Calculated properties

ZnGa2SiN4 (I-42m, No. 121) by r²SCAN -> shear modulus 120 GPa, E-modulus 301 GPa
intermetallic FeCo3Al2 (P4/mmm, No. 123) by r²SCAN -> shear modulus 124 GPa, E-modulus 306 GPa
MgHf3N4 (magnesium hafnium nitride) (Pm-3m, No. 221) by r²SCAN -> shear modulus 191 GPa, E-modulus 461 GPa
ErUTe4 (erbium uranium telluride) (Imm2, No. 44) by r2SCAN+rVV10 -> shear modulus 33 GPa, E-modulus 81 GPa